DFT results

According to r2SCAN, tetragonal YRu4B4 [I41/acd] has a DOS(EF) of 0.77 per eV per atom.
According to r2SCAN, monoclinic La4Pt2Cu5 [P2/m] has a DOS(EF) of 0.60 per eV per atom.
At the r2SCAN level, monoclinic Hf6GeAs3P2 [C2/m] shows a DOS(EF) of 0.35 per eV per atom.
According to r2SCAN, Sr2RhC2 [P-3m1] has a DOS(EF) of 0.56 per eV per atom.